Task: estimate the r2SCAN+D3(BJ)-ATM result for ordered Sr₀.₅Ca₀.₅O₂ [C2].
Answer: static relative permittivity 8.3

Task: estimate the B3LYP result for Ca3SeC3 [P-6m2] (-1.5% uniaxial strain along [0001]).
Answer: calculated smallest valence-to-conduction band gap at the same k-point 3.266 eV, strain energy per atom 1.798 meV atom⁻¹ and axial stress under uniaxial loading (tensile positive) -1.970 GPa